Compound  Space group  Method  Result
In4SnTeI4  I4  r2SCAN+rVV10  hole mass in the heaviest direction 0.37 mₑ; holes' distance to the next band at their edge 0.71 eV; electrons' least distance to the next band, among the states near their edge 0.24 eV; holes' least distance to the next band, among the states near their edge 0.49 eV; distance from the electrons' edge to the other spin's 0.00 eV; distance from the holes' edge to the other spin's 0.00 eV
Zn₂P₂Se₆  P3̄1m  r²SCAN  hole mass in the heaviest direction 1.55 mₑ; holes' distance to the next band at their edge 0.78 eV; electrons' least distance to the next band, among the states near their edge 0.92 eV; holes' least distance to the next band, among the states near their edge 0.48 eV; mean hole mass within the layers in r2SCAN 0.42 mₑ